DFT-r2SCAN gives a NbCuSi2(001) slab (P4/nmm, no. 129) a surface energy of 2.16 J/m².

r2SCAN+rVV10 predicts that Ag2HgGeSeS3 (Pc, no. 7) has a net magnetic moment of 0.00 μB per atom.

HSE06+D3 gives 1T-HfS2 (P-3m1) (temperature: 300) a lattice thermal conductivity in its best direction at 300 K by the Boltzmann equation in HSE06 of 19.87 W/(m K), a mean lattice thermal conductivity with one isotope of each element at 300 K by the Boltzmann equation in HSE06 of 14.87 W/(m K), a share of the heat-carrying phonons' scattering that is by four-phonon collisions at 300 K by the Boltzmann equation in HSE06 of 5.5 %, a free path beyond which half of the heat is carried at 300 K by the Boltzmann equation in HSE06 of 79.5 nm, a lattice thermal conductivity along a at 300 K by the Boltzmann equation in HSE06 of 19.87 W/(m K) and a lattice thermal conductivity along b at 300 K by the Boltzmann equation in HSE06 of 19.87 W/(m K).

r2SCAN+rVV10 gives MgBe2N2 (P-3m1) a bulk modulus of 200 GPa.